Computed values

Formula & Symmetry & System & Method & Result \\
\hline
W3Mo3Pt2 & P-4m2 & +1.2% biaxial strain in the (001) plane & r²SCAN & a-axis length 4.017 angstrom; c-axis length 7.771 angstrom; density 16.29 g/cm³; mean distance to the closest neighbouring atom 2.793 angstrom; minimum first-shell coordination distance d_min of Mo 2.792 angstrom; first-shell Mo bond distance (max.) 2.840 angstrom \\
AlAsGaP & Pmm2, no. 25 & - & r²SCAN & a-axis length 3.937 angstrom; length of lattice vector b 3.937 angstrom; c-axis length 5.565 angstrom; density 3.901 g/cm³; mean distance to the closest neighbouring atom 2.396 angstrom \\